{"compound": "MnIr3Al4", "space_group": "Pmmm, #47", "method": "DFT-r2SCAN", "average energy of a set of vacancies [eV]": 0.56}
{"compound": "P4N3Cl11", "space_group": "R3, #146", "method": "DFT-HSE06", "calculated VBM–CBM gap [eV]": 4.30}
{"compound": "Bi14Te13Se8", "space_group": "R-3, #148", "method": "r²SCAN+rVV10", "ΔEf [eV per atom]": -0.34}
{"compound": "YRhIn", "space_group": "P-62m, #189", "method": "DFT-r2SCAN", "theoretical density [g/cm3]": 8.03, "energy above the lowest-energy combination of other phases [meV per atom]": 6, "cohesive energy of the solid [eV per atom]": 4.82, "density of states at the Fermi level [per eV per atom]": 0.59}
{"compound": "Ni5Al6", "space_group": "P-3m1", "system": "(01-14) surface, no spin", "method": "DFT-r2SCAN", "specific surface energy [J/m2]": 1.79}
{"compound": "NaInAl2Te4", "space_group": "I422", "method": "DD-r²SCANH with spin-orbit coupling", "DD-r2SCANH minimum direct gap minus fundamental gap [eV]": 0.05}
{"compound": "Fe3Ni3Pt2", "space_group": "Pmmm, #47", "method": "DFT-r2SCAN", "theoretical density [g/cm3]": 12.23, "energy above the lowest-energy combination of other phases [meV per atom]": -1, "cohesive energy of the solid [eV per atom]": 5.16, "density of states at the Fermi level [per eV per atom]": 0.46}
{"compound": "ordered CsSe0.5S0.5", "space_group": "Imm2, #44", "system": "(110) facet", "method": "the study of adsorption in HSE06+D4 (starting from r²SCAN+rVV10's structures)", "ΔE_ads(CO) at the HSE06-D4 level [eV]": -1.26}
{"compound": "Pr2Ir3Al", "space_group": "R-3m, #166", "system": "(01-12) facet", "method": "DFT-r2SCAN", "work function Φ [eV]": 3.37}
{"compound": "BeGeAs2", "space_group": "I-42d", "system": "temperature: 300, carriers: electrons, doping: 19", "method": "DFT-r2SCAN", "AMSET-calculated n-type mobility at 300 K along the axis with the second-highest mobility [cm²/(V s)]": 765, "polar optical phonon (POP) fraction of intrinsic electron scattering at 300 K [%]": 94, "electron POP scattering rate at 300 K (undoped crystal) [per ps]": 6.7, "AMSET carrier mobility at an n-type doping level of 10¹⁹ cm⁻³ and T = 300 K [cm²/(V s)]": 245, "AMSET n-type conductivity at 300 K for n = 10¹⁹ cm⁻³ [S/cm]": 392, "maximum n-type power factor along the best axis at 300 K (AMSET) [μW/(cm K²)]": 35.3}
{"compound": "CuHg2BSe4", "space_group": "I-4, #82", "method": "DFT-HSE06", "ΔEf [eV per atom]": -0.26}
{"compound": "Y6Pd2C", "space_group": "P2_1/c, #14", "method": "DFT-HSE06", "calculated VBM–CBM gap [eV]": 0.00}
{"compound": "Ni(NO3)2·2H2O", "space_group": "P2_1/c, #14", "method": "r²SCAN+U+rVV10", "exfoliation energy per unit area [meV/Å^2]": 31.8}
{"compound": "TaPt2Cu", "space_group": "Pmmn, #59", "method": "DFT-r2SCAN", "magnetic moment [μB/atom]": 0.00}
{"compound": "ordered Mg0.125Zn1.875TaN3", "space_group": "P1, #1", "method": "r²SCANh", "volume per atom [Å³ per atom]": 12.6}
{"compound": "Li2CoW2O8", "space_group": "P-1, #2", "method": "r²SCAN+U", "shear modulus μ [GPa]": 62, "modulus of elasticity [GPa]": 159}
{"compound": "La3Pt8Ga3", "space_group": "C2/m", "method": "DFT-r2SCAN", "volume per atom [Å³ per atom]": 19.6}
{"compound": "NiAs-type barium oxide", "space_group": "P6_3/mmc, #194", "method": "r²SCAN+rVV10", "magnetic moment [μB/atom]": 0.00}
{"compound": "inverse Heusler Mn2CoSi", "space_group": "F-43m, #216", "system": "(110) facet", "method": "DFT-r2SCAN", "r²SCAN ΔE_ads(O) [eV]": -1.233}
{"compound": "PtAuAsS2", "space_group": "Cmc2_1, #36", "method": "DFT-r2SCAN", "volume per atom [Å³ per atom]": 20.0}
{"compound": "Mo3Al2Si4", "space_group": "C2, #5", "system": "(001) facet, slab: large", "method": "the study of adsorption in BEEF-vdW (on RPBE's structures)", "Bayesian error estimate for the H2O adsorption energy (BEEF-vdW) [eV]": 0.17, "Bayesian error estimate for the NH3 adsorption energy (BEEF-vdW) [eV]": 0.16, "BEEF-vdW ensemble uncertainty in the adsorption energy difference between H2O and NH3 [eV]": 0.03}
{"compound": "CsCo3O6", "space_group": "C2/m, #12", "method": "DFT-r2SCAN", "ΔEf [eV per atom]": -1.38}
{"compound": "NiVTe2", "space_group": "P-3m1, #164", "method": "r²SCAN+rVV10", "theoretical density [g/cm3]": 7.24, "energy above the lowest-energy combination of other phases [meV per atom]": 106, "cohesive energy of the solid [eV per atom]": 4.00, "density of states at the Fermi level [per eV per atom]": 0.28}
{"compound": "strontium metavanadate (SrV2O6)", "space_group": "Pnma, #62", "method": "DFT-r2SCAN", "theoretical density [g/cm3]": 4.22, "energy above the lowest-energy combination of other phases [meV per atom]": -5, "cohesive energy of the solid [eV per atom]": 5.95}